With HSE06, we obtain for sulfur at the tellurium position (next to 1 Cd, 2 Hg and 1 Mg) in MgCd2HgTe4 (space group Pm, #6) (1 in 16) a calculated largest energy gap near the Fermi level of 1.173 eV and a calculated energy separation between the highest filled and lowest empty states of 1.173 eV. With DD-RSH-CAM, we obtain for Te substituting for Se (site 2 of 2) in Cu2Al2SSe3 (space group C2) (1 in 18) a calculated largest energy gap near the Fermi level of 3.058 eV and a calculated energy separation between the highest filled and lowest empty states of 3.058 eV.